gaseous GaCl2(NiPr2) (name: dichloro(diisopropylamido)gallium) was studied in ωB97X-D3(BJ), where its zero-point energy equals 5.426 eV.
gaseous CoCp(CO)(py) (name: carbonyl(cyclopentadienyl)(pyridine)cobalt) was studied in ωB97X-D3(BJ) (remark: a ground state's spin is unsure), where its zero-point energy equals 4.981 eV.
Within ωB97X-D3(BJ), gaseous Ru(acac)2(cod) (name: bis(acetylacetonato)(1,5-cyclooctadiene)ruthenium) is found to have a zero-point energy of 11.305 eV.
Within ωB97X-D3(BJ), gaseous Cu(acac)(C2Me2)⁺ (doublet, cation of: (acetylacetonato)(2-butyne)copper) is found to have a zero-point energy of 5.442 eV.
Within ωB97X-D3(BJ), gaseous Cr(CO)4(OH2)⁻ (doublet, anion of: aquatetracarbonylchromium) is found to have a zero-point energy of 1.558 eV.
gaseous ZrF4(PH3)⁻ (doublet, in loosely held pieces, anion of: tetrafluoro(phosphine)zirconium) was studied in ωB97X-D3(BJ), where its zero-point energy equals 0.883 eV.
Within ωB97X-D3(BJ), gaseous CoCp(CO)(NCMe) (name: (acetonitrile)(carbonyl)(cyclopentadienyl)cobalt) (remark: a ground state's spin is unsure) is found to have a zero-point energy of 3.847 eV.
Within ωB97X-D3(BJ), gaseous Se(NEt2)(OH)⁻ (doublet, anion of: (diethylamido)(hydroxo)selenium) is found to have a zero-point energy of 4.086 eV.
Within ωB97X-D3(BJ), gaseous PtMe2(PMe3)⁺ (doublet, cation of: dimethyl(trimethylphosphine)platinum) is found to have a zero-point energy of 5.122 eV.
gaseous WOCl4(thf)⁻ (doublet, anion of: tetrachlorooxo(tetrahydrofuran)tungsten) was studied in ωB97X-D3(BJ), where its zero-point energy equals 3.491 eV.
gaseous Ti(OMe)4(AsH3)⁺ (doublet, in loosely held pieces, cation of: (arsine)tetramethoxotitanium) was studied in ωB97X-D3(BJ), where its zero-point energy equals 5.291 eV.
gaseous La(vinyl)3⁺ (doublet, rearranged, cation of: trivinyllanthanum) was studied in ωB97X-D3(BJ), where its zero-point energy equals 3.451 eV.
Within ωB97X-D3(BJ), gaseous GeH3(hmds)⁻ (doublet, anion of: (bis(trimethylsilyl)amino)germane) (remark: the ion is at best metastable) is found to have a zero-point energy of 6.775 eV.
gaseous VCp(OH) (name: (cyclopentadienyl)(hydroxo)vanadium) was studied in ωB97X-D3(BJ), where its zero-point energy equals 2.660 eV.
Within ωB97X-D3(BJ), gaseous TeMe(OSiMe3) (name: methyl(trimethylsiloxo)tellurium) is found to have a zero-point energy of 4.159 eV.
Within ωB97X-D3(BJ), gaseous Pt(CO)3(PMe3)⁺ (doublet, cation of: tricarbonyl(trimethylphosphine)platinum) is found to have a zero-point energy of 3.799 eV.
Within ωB97X-D3(BJ), gaseous Zr(NCO)(NMe2)3 (name: tris(dimethylamido)(isocyanato)zirconium) is found to have a zero-point energy of 7.050 eV.
gaseous Cu(acac)(thf)⁻ (doublet, in loosely held pieces, anion of: (acetylacetonato)(tetrahydrofuran)copper) was studied in ωB97X-D3(BJ) (remark: the ion is at best metastable), where its zero-point energy equals 6.271 eV.
Within ωB97X-D3(BJ), gaseous MgCl(NiPr2)⁻ (doublet, anion of: chloro(diisopropylamido)magnesium) is found to have a zero-point energy of 5.314 eV.
gaseous Y(NMe2)2(OH)⁻ (doublet, anion of: bis(dimethylamido)(hydroxo)yttrium) was studied in ωB97X-D3(BJ), where its zero-point energy equals 4.689 eV.